| Formula | Symmetry | Theory | Remark | Energy liberated by reaction with solid Al [eV per Al atom] |
|---|---|---|---|---|
| La3BiO6 | Ia-3 | DFT (r2SCAN) | the crystal is unstable | 5.91 |